{"formula": "potassium silver gold sulfide (K₂AgAuS₂)", "sg": "Pmmn", "xc": "HSEsol+SOC", "remark": "doubtful: it includes the strain energy of another functional's geometry", "energy relative to the P-6m2 order with 0% unlike pairs [meV/atom]": 1.065}
{"formula": "WMoSe4", "sg": "Amm2", "xc": "DFT (LDA)", "remark": "doubtful: it includes the strain energy of another functional's geometry", "energy relative to the P-6m2 order with 0% unlike pairs [meV/atom]": -0.992}
{"formula": "cesium silver gold sulfide (Cs₂AgAuS₂)", "sg": "Pmma", "xc": "MS1", "remark": "doubtful: it includes the strain energy of another functional's geometry", "energy relative to the P-6m2 order with 0% unlike pairs [meV/atom]": 5.102}
{"formula": "tungsten molybdenum sulfide (WMoS₄)", "sg": "Pmma", "xc": "RPA@r²SCAN", "energy relative to the P-6m2 order with 0% unlike pairs [meV/atom]": -0.126}
{"formula": "Cs₂Zn₂SbP", "sg": "P-6m2", "case": "P-6m2-type order, 50% pairs of dissimilar atoms", "xc": "DFT-HSE06", "remark": "doubtful: it includes the strain energy of another functional's geometry", "energy relative to the P-6m2 order with 0% unlike pairs [meV/atom]": -28.80}